r2SCAN+U run on Cu₁₆Cd₇PdO₃₂ (I-4) (remark: the magnetic order is undecided) finished: maximum local magnetic moment = 0.31 μ_B, net magnetization = 0.01 T, modulus of the electron spin polarization P(E_F) = 59 %, magnetic energy difference ΔE = E_other − E_FM (lowest-energy other order) = 0.0 meV per magnetic atom
r²SCAN run on ordered Ge₀.₅Si₀.₅S₂ (P2₁/c) finished: compression modulus = 9 GPa
r²SCAN run on SrGa₂Br₆ (P4₂/m) finished: crystallographic density D_x = 3.17 g/cm^3, E_hull (compound itself excluded from the hull) = -30 meV per atom, crystal binding energy relative to isolated atoms = 3.14 eV per atom
r²SCAN run on MnFe₄Ga (P3m1) finished: shear modulus = 66 GPa, Young's modulus = 170 GPa
r²SCAN run on L12 Pt3Ag (Pm-3m) finished: E_f = 0.00 eV per atom
HSE06 with spin-orbit coupling run on wurtzite cadmium sulphide (P6₃mc) finished: linear spin-splitting coefficient at the conduction band minimum (HSE06) = 0.01 eV Å, HSE06 Rashba fraction of the CBM spin texture = 0.00 %, ΔE_valley (VBM, HSE06) = 0.000 meV, direct–fundamental bandgap difference ΔE_g in HSE06 with SOC = 0.00 eV
r2SCAN+U run on MgMo₂O₅ (Cmcm) finished: E_f = -2.21 eV per atom
r²SCAN run on infinite-layer SrCuO2 (P4/mmm) finished: V/N = 13.2 A^3/atom
HSE06 run on HoCuTeS (P3m1) (remark: 4f levels left out) finished: calculated E_g = 1.62 eV
r²SCAN run on Bi4As2Se3 (P-3m1) finished: E_f = -0.23 eV per atom
PBEsol run on TiTa₂C₃ (103) (Immm) finished: E_vac − E_F = 3.69 eV
LDA run on BaYMg₁₇ (R3m) finished: average energy of a set of vacancies = 0.95 eV
r²SCAN run on Mg₂Pt (211) (I4/mcm) finished: γ_surf = 1.23 J m⁻²
r²SCAN run on U₃HfN₄ (P2/c) finished: crystallographic density D_x = 14.25 g/cm^3, E_hull (compound itself excluded from the hull) = 32 meV per atom, crystal binding energy relative to isolated atoms = 6.86 eV per atom, N(E_F) = 0.82 per eV per atom
DD-RSH-CAM with spin-orbit coupling run on Tl3AsSe4 (Pnma) finished: calculated lowest direct band-to-band transition energy minus band gap in DD-RSH-CAM = 0.08 eV
r²SCAN run on AgBiW₂O₈ (silver bismuth tungstate) (C2/m) finished: electronic dielectric permittivity ε_el (r2SCAN meta-GGA) = 5.20
B3LYP run on Al₂₆BP₂₇ (F-43m) finished: net spin moment = 0.00 μ_B/atom
r²SCAN run on Cu₂GeSeS₂ (Imm2) finished: shear modulus = 34 GPa, Young's modulus = 89 GPa
HSE06 run on Bi₄Si₅O₁₄(AsO₄) (Pm) finished: calculated E_g = 2.00 eV
r²SCAN run on LaYSe₃ (Cmcm) finished: net spin moment = 0.00 μ_B/atom
r²SCAN run on CaLaGa₃O₇ (Cmm2) finished: net spin moment = 0.00 μ_B/atom
r2SCAN (on a learned potential's structures, which DFT didn't relax again where its forces were small, with any size correction from that potential's own relaxations) run on ordered W₀.₈₇₅Mo₀.₁₂₅ (R-3m), ion: H, by: interstitial, directions: 1 finished: E_m (H_i, lowest-barrier path) = 0.29 eV
r2SCAN+rVV10 run on Sc₃ZrO (112) (P4/mmm) finished: γ_surf = 1.52 J m⁻²
r²SCAN run on SrNb₄O₆ (001) (P4/mmm) finished: DFT-r2SCAN adsorption energy of atomic fluorine = -2.624 eV
r²SCAN run on Y₄N₃ (C2/m) finished: V/N = 17.2 A^3/atom
r²SCAN run on Gd₁₅Cu₁₆ScO₄₈ (11-20) (R3) (remark: may be polar) finished: γ_surf = 1.25 J m⁻²
r²SCAN run on Ba₂SrV₂O₈ (0001) (R-3m) finished: γ_surf = 0.57 J m⁻²
r²SCAN run on Fe₃Ni₄Ga (I4/mmm) finished: shear modulus = 79 GPa, Young's modulus = 208 GPa
r²SCAN run on BaCu₂SnSe₄ (copper barium tin selenide) (Ama2), (100) surface finished: ionization energy = 3.75 eV
r²SCAN run on HgO2 (C2/m), (001) surface finished: γ_surf = 0.41 J m⁻²
r²SCAN run on V₆OsSi (110) (Pm-3) finished: E_vac − E_F = 4.16 eV
r²SCAN run on Sr₇MgRu₈F₄₈ (P1) (remark: the magnetic order is undecided) finished: maximum local magnetic moment = 1.15 μ_B, net magnetization = 0.05 T, magnetic energy difference ΔE = E_other − E_FM (lowest-energy other order) = 0.0 meV per magnetic atom